Calculated properties

When a CuInP₂S₆ monolayer (CuInP₂S₆-type) (at +2% biaxial strain, in a form with the mobile ion in the middle plane, moved towards the other metal, on the polar form's lattice) is calculated with r²SCAN (remark: not checked against measurements), the relative energy (polar phase taken as zero) is 279.24 meV per 10-atom cell.